According to r2SCAN meta-GGA, CaZn2GaAl (I-4m2) has a shortest Zn–Zn distance of 2.45 Å, a NN Zn–Al separation of 2.59 Å, a NN Zn–Ga separation of 2.59 Å and a NN Ca–Zn separation of 3.14 Å.

At the r2SCAN+U+rVV10 level, Co₂MnO₆ (Cmce) shows a NN Co–O separation of 1.87 Å and a NN Mn–O separation of 1.89 Å.

According to r2SCAN meta-GGA, Sc6Zn5In (Immm) has a NN Sc–Zn separation of 2.86 Å and a NN Sc–In separation of 2.98 Å.

At the r2SCAN meta-GGA level, Rb₃MgH₅ (I4/mcm) shows a NN Mg–H separation of 1.84 Å and a NN Rb–H separation of 2.87 Å.